Computed values

Task: estimate the GGA-PBEsol result for Pb6S2SeTe3 in C2/m.
Answer: shear modulus (Hill average) 28.64 GPa, Young's modulus (Hill average) 72.26 GPa, Poisson's ratio (Hill average) 0.262, longitudinal speed of sound in a polycrystal 3.287 km/s and transverse speed of sound in a polycrystal 1.868 km/s

Q: What does GGA-PBEsol give for a neutral V-on-Ge antisite in V6IrGe in Pm-3 (32-atom cell, from the pure elements)?
A: The defect formation energy is 1.0 eV.

Task: estimate the r²SCAN+rVV10 result for a (110)-oriented CoTi2Zn surface in P4/mmm, No. 123 (6.3 Å slab).
Answer: surface energy 2.0 J/m2

Task: estimate the HSE result for the (110) surface of Ag2GeSiS4 in Pmn21 (10.3 Å film).
Answer: electron affinity 3.2 eV

Task: estimate the HSE result for the (101) surface of Nb2Co in I4/mcm (9.6 Å film).
Answer: calculated band gap 0.0 eV

Q: What does HSE give for Cs2I3K in P-3m1, No. 164?
A: The volume is 55 Å³/atom.

Q: What does r²SCAN give for Mg3S5SeZn3 in P1, No. 1?
A: The volume is 22 Å³/atom.

Task: estimate the GGA-PBEsol result for NiSi2Zr in Cmcm, No. 63 (remark: doubtful: it relaxed to a cell whose proportions differ from the given one's by over 8%).
Answer: density of states within about 0.4 eV of the Fermi level 0.248 states/eV per atom